First-principles data

r2SCAN on r2SCAN+rVV10 geometries gives a freestanding (001)-oriented ZrO2 thin film 6 cation layers thick, cut from the ferroelectric orthorhombic Pca2_1 phase (polar axis c, with 1 × (O²⁻ added on the positive face and O²⁻ taken off on the negative face) per 27 Å² cell, faces named by its polarization as cut) (remark: not checked against measurements; the film left that phase as it relaxed, and what it became depends on the search) a surface excess energy per unit area relative to the parent crystal, averaged over both sides of 1.426 J/m^2, a ΔE vs. bulk monoclinic (P21/c) of 446.0 meV per cation and a vacuum level offset ΔE_vac (positive polar face minus negative polar face) of 0.00 eV.
PBEsol on r2SCAN+rVV10 geometries gives a freestanding (001)-oriented Hf0.5Zr0.5O2 thin film 6 cation layers thick, cut from the ferroelectric orthorhombic Pca2_1 phase (polar c axis, alternating Hf and Zr planes, 1 HF adsorbed on each surface per 26 Å² cell, surfaces labeled by the as-cut polarization) (remark: not checked against measurements; the film left that phase as it relaxed, and what it became depends on the search) a surface excess energy per unit area relative to the parent crystal and gaseous HF at 0 K, averaged over both sides of 0.053 J/m^2 and a ΔE vs. bulk m-phase (P21/c) and free HF at 0 K of 70.5 meV per cation.